{"formula": "NaLaSe2", "sg": "R-3m", "case": "neutral V_La defect, 52-atom cell, from the pure elements", "xc": "DFT (r2SCAN)", "E_form [eV]": 9.77}
{"formula": "TaW3S4Se4", "sg": "Imm2", "case": "neutral W vacancy (next to 4 S and 2 Se), 24-atom cell, from the pure elements", "xc": "PET-OMat-S (machine-learned potential)", "remark": "doubtful: it includes the strain energy of another functional's geometry", "E_form [eV]": 4.64}
{"formula": "NbWS2Se2", "sg": "P3m1", "case": "neutral Nb vacancy (next to 6 Se), 48-atom cell, from the pure elements", "xc": "DFT (LDA)", "remark": "doubtful: it includes the strain energy of another functional's geometry", "E_form [eV]": 4.17}
{"formula": "TaW4MoN6", "sg": "P-6m2", "case": "neutral V_N defect (next to 3 Mo and 3 W), 48-atom cell, from the pure elements", "xc": "DFT (r2SCAN)", "E_form [eV]": 0.11}
{"formula": "CaMgP", "sg": "I4/mmm", "case": "neutral V_Mg defect, 30-atom cell, from the pure elements", "xc": "PET-OMAD-S (machine-learned potential)", "E_form [eV]": 0.59}
{"formula": "GaAl7As4Sb4", "sg": "R3m", "case": "neutral Ga-on-Sb antisite (site 1 of 4), 48-atom cell, from the pure elements", "xc": "SOGGA", "remark": "doubtful: it includes the strain energy of another functional's geometry", "E_form [eV]": 1.58}
{"formula": "NbWS4", "sg": "P1", "case": "neutral V_W defect, 36-atom cell, from the pure elements", "xc": "SG4", "remark": "doubtful: it includes the strain energy of another functional's geometry", "E_form [eV]": 6.28}
{"formula": "RuAsP", "sg": "P2/m", "case": "neutral As_Ru defect (next to 2 As and 4 P), 24-atom cell, from the pure elements", "xc": "rSCAN", "remark": "doubtful: it includes the strain energy of another functional's geometry", "E_form [eV]": 4.70}
{"formula": "Pt5S5Se4Te", "sg": "P3m1", "case": "neutral O interstitial, 45-atom cell, from the pure elements", "xc": "DFT-PBEsol", "remark": "doubtful: it includes the strain energy of another functional's geometry", "E_form [eV]": -1.29}
{"formula": "MgPd3O6", "sg": "Cmmm", "case": "neutral V_O defect (3-fold site), 40-atom cell, from the pure elements", "xc": "r²SCAN+rVV10", "E_form [eV]": 2.15}
{"formula": "In3Al2Sb5", "sg": "I-4m2", "case": "neutral V_In defect (site 1 of 2), 30-atom cell, from the pure elements", "xc": "DFT (LDA)", "remark": "doubtful: it includes the strain energy of another functional's geometry", "E_form [eV]": 2.71}
{"formula": "YBiO2I2", "sg": "P4mm", "case": "neutral I_Bi defect, 24-atom cell, from the pure elements", "xc": "rVV10", "E_form [eV]": 3.51}
{"formula": "Sr2Cu4AlGe3", "sg": "P-4m2", "case": "neutral V_Ge defect (4-fold site), 30-atom cell, from the pure elements", "xc": "hybrid DFT (HSE06)", "remark": "doubtful: it includes the strain energy of another functional's geometry", "E_form [eV]": 1.92}
{"formula": "ScPb2BiO6", "sg": "P21/c", "case": "neutral Sc_Pb defect, 40-atom cell, from the pure elements", "xc": "hybrid DFT (HSE06)", "remark": "doubtful: it includes the strain energy of another functional's geometry", "E_form [eV]": -4.68}
{"formula": "Ti2Mo8Ge3Si3", "sg": "P1", "case": "neutral Ti_Ge defect (next to 2 Ge and 8 Mo), 32-atom cell, from the pure elements", "xc": "hybrid DFT (HSE06)", "remark": "doubtful: it includes the strain energy of another functional's geometry", "E_form [eV]": 0.75}
{"formula": "RuFe2Al3", "sg": "P4/mmm", "case": "neutral Ru_Al defect (8-fold site), 24-atom cell, from the pure elements", "xc": "SevenNet-l3i5 (machine-learned potential)", "remark": "doubtful: it relaxed to a cell whose proportions differ from the given one's by over 8%", "E_form [eV]": 1.53}